Simulation summary

At the r²SCAN level, the (411) surface of Tl3TaS4 (space group I-43m) shows a surface formation energy of 0.21 J m⁻².
According to r2SCAN+rVV10, a (010)-oriented orthorhombic In2SiSe4 surface (space group #23) has a surface formation energy of 0.21 J m⁻².
At the r²SCAN level, the (11-1) surface of Ag2HgSiSeS3 (space group Cm) (remark: perhaps lowered by a distortion) shows a surface formation energy of 0.32 J m⁻².
At the r2SCAN+rVV10 level, a (10-1)-oriented monoclinic Rb4AsBr3 surface (space group #4) (remark: perhaps lowered by a distortion) shows a surface formation energy of 0.23 J m⁻².
According to r2SCAN+U, a (001)-oriented orthorhombic Mn2GeO4 surface (space group #74) (remark: may be polar) has a surface formation energy of 0.95 J m⁻².
According to r2SCAN+rVV10, a (13-41)-oriented rhombohedral Sr6MgTh6F30 surface (space group #148) (remark: may be polar) has a surface formation energy of 0.65 J m⁻².
At the PBEsol level, a (111)-oriented cubic NiRhAl2 surface (space group #225) (no spin) shows a surface formation energy of 1.96 J m⁻².
At the r2SCAN+rVV10 level, a (100)-oriented monoclinic Hf2ZrO5S surface (space group #14) shows a surface formation energy of 0.73 J m⁻².
At the r²SCAN level, a (10-12)-oriented V4AlC3 MAX phase surface shows a surface formation energy of 2.37 J m⁻².
According to r²SCAN, a (130)-oriented orthorhombic ScIrZn surface (space group #63) has a surface formation energy of 1.40 J m⁻².
According to r²SCAN, a (001)-oriented tetragonal Ti5O4 surface (space group #87) has a surface formation energy of 1.37 J m⁻².
At the r2SCAN+rVV10 level, a (001)-oriented orthorhombic Cs2TeO4 surface (space group #62) shows a surface formation energy of 0.30 J m⁻².
At the r2SCAN+rVV10 level, the (0001) surface of LiAlC (space group R-3m) shows a surface formation energy of 0.16 J m⁻².
According to r2SCAN+rVV10, a (021)-oriented orthorhombic Y3Ge4 surface (space group #63) has a surface formation energy of 1.22 J m⁻².
At the r2SCAN+rVV10 level, the (01-1) surface of Li3SiSe4 (space group P-1) shows a surface formation energy of 0.30 J m⁻².
At the r²SCAN level, a (11-21)-oriented hexagonal ScOs3Be2Al6 surface (space group #191) shows a surface formation energy of 1.94 J m⁻².
According to r²SCAN, a (100)-oriented monoclinic Ti2BN surface (space group #8) has a surface formation energy of 2.87 J m⁻².
At the r²SCAN level, a (103)-oriented triclinic Ca7Sc2O10 surface (space group #2) shows a surface formation energy of 0.75 J m⁻².
At the r²SCAN level, the (12-2) surface of TaPt3 (space group P21/m) shows a surface formation energy of 2.22 J m⁻².
According to PBEsol, a (211)-oriented cubic NbNi6Si surface (space group #221) (no spin) has a surface formation energy of 2.52 J m⁻².
At the r²SCAN level, a (10-11)-oriented rhombohedral BaGdO2 surface (space group #166) shows a surface formation energy of 0.64 J m⁻².
At the r²SCAN level, a (010)-oriented monoclinic LaY3Hf2Ta2N10 surface (space group #6) shows a surface formation energy of 1.31 J m⁻².
According to r²SCAN, a (13-3)-oriented monoclinic Ta5C3N3 surface (space group #12) has a surface formation energy of 1.48 J m⁻².
At the r²SCAN level, the (411) surface of V (space group Im-3m) shows a surface formation energy of 2.83 J m⁻². Measurements on V (bcc, Im-3m) find a mean surface energy of 2.5 J/m².